formula & symmetry & method & ΔE$_{f}$ [eV atom⁻¹] \\
\hline
SrMnGa & P4/nmm & SevenNet-0 (machine-learned potential) & -0.11 \\
Ni$_{13}$Co$_{2}$ & C2/m & r2SCAN & -0.01 \\
Ga$_{5}$AlP$_{4}$Sb$_{2}$ & P3m1 & PBEsol+D3 & -0.25 \\
BaAg$_{4}$Se$_{3}$ & Cmcm & r2SCAN & -0.70 \\
Be$_{2}$PN$_{3}$ & Cmc2$_{1}$ & PET-OMat-S (machine-learned potential) & -1.08 \\
Ca$_{2}$Ni$_{3}$CuGaSi & P3m1 & SOGGA & -0.40 \\
Sc$_{2}$Rh$_{6}$B & Fm-3m & r²SCAN-L & -0.75 \\
Ca2Ni3 & P-3m1 & r2SCAN & -0.10 \\